Computed values

According to r2SCAN+rVV10, one He atom on freestanding graphene with a di-vacancy (translocation transition state) has a pore expansion (mean in-plane displacement of the nearest atoms away from the guest) of 0.08 Å.